First-principles data

Sc2MoO6 [P312, no. 149] by DFT-HSE06 → theoretical direct band gap 3.52 eV
Bi2SeS2 [R-3m, no. 166] by DFT-HSE06 → theoretical direct band gap 1.35 eV
AlI3 [Pnma] by r²SCAN+rVV10 → theoretical direct band gap 3.44 eV
Ge2BrCl3 [P3m1, no. 156] by DFT-HSE06 → theoretical direct band gap 3.41 eV
NaAgTiF6 [P312, no. 149] by DFT-HSE06 → theoretical direct band gap 4.39 eV
KGe5As5P2 [P2_1/c, no. 14] by DFT-HSE06 → theoretical direct band gap 1.59 eV
Ho6WO12 [R-3, no. 148] by DFT-HSE06 (remark: 4f levels left out) → theoretical direct band gap 4.51 eV
Pb2DyNbO6 [R3] by DFT-HSE06 (remark: 4f levels left out) → theoretical direct band gap 4.05 eV
Cs2KInCl6 [Fm-3m] by DFT-HSE06 → theoretical direct band gap 5.05 eV
cinnabar (HgS) [P3221] by HSE06+D3 → theoretical direct band gap 2.21 eV, mass per unit volume 8.38 g/cm3, energy relative to competing phases -174 meV per atom [expt.: band gap = 2.0 eV (red form), density = 8.1 g/cm³ (alpha, 298 K)]
phosphorus triiodide [P6_3cm, no. 185] by DFT-HSE06 → theoretical direct band gap 2.70 eV
Ac2O2Te [P-3m1] by r²SCAN+rVV10 → theoretical direct band gap 1.53 eV
CaAgTeF [P4/nmm, no. 129] by DFT-HSE06 → theoretical direct band gap 2.25 eV
RbKF6 [I422, no. 97] by r²SCAN+rVV10 → theoretical direct band gap 3.02 eV
BaSr2UN4 [Fmm2, no. 42] by DFT-HSE06 → theoretical direct band gap 2.37 eV
Cs2BiReO6 [Fm-3m, no. 225] by DFT-r2SCAN → theoretical direct band gap 2.20 eV